* Sb (0001) grown on Cu2CdSiTe4 (110): r²SCAN+rVV10 shortest distance across 2.55 Å, interface dipole -0.30 eV
* MoSi2 (101) grown on CaMg2Bi2 (0001): r²SCAN+rVV10 (remark: this method failed a lab check: work of separation) work of separation 1.54 J/m²
* triclinic HfZrO4 (110) [baddeleyite (110)]/TiO2 (100) [P4_2/mnm]: r²SCAN+rVV10 with HSE06 band edges valence offset (film less substrate) -0.05 eV, conduction offset (film less substrate) 1.95 eV
* Ir (111) on a Pb-ended PbTiO3 (100) substrate: r²SCAN+rVV10 with HSE06 band edges electron barrier 1.36 eV
* PdHg (110) grown on NaInSe2 (10-14): r²SCAN+rVV10 shortest distance across 2.61 Å, interface dipole 0.62 eV
* Cu2ZnSiTe4 (001) grown on CaSe (100): r²SCAN+rVV10 work of separation 0.68 J/m², shortest distance across 2.41 Å, interface dipole 0.75 eV
* BaTe (100)/SiC (100) [F-43m]: r²SCAN+rVV10 with HSE06 band edges valence offset (film less substrate) -0.13 eV, conduction offset (film less substrate) -0.31 eV
* Ni2Ge/c-BN (001) Schottky contact: r2SCAN interface energy 4.81 J/m²
* CdSiAs2 (110) grown on ZnCN2 (100): r²SCAN+rVV10 work of separation 0.63 J/m², shortest distance across 1.73 Å, interface dipole 0.06 eV
* Fm-3m TaN(100) on P63/mmc MoS2(0001): r²SCAN+rVV10 shortest distance across 2.66 Å, interface dipole -1.61 eV
* crystalline Ta3AlC4 on amorphous HfO2 with 7 O/nm² between them: r²SCAN with HSE06 band edges (remark: a learned potential made the glass; doubtful) hole barrier 4.069 eV
* Co3O4 (100)/BaO (100): r²SCAN+rVV10 with HSE06 band edges valence offset (film less substrate) -0.91 eV, conduction offset (film less substrate) -0.93 eV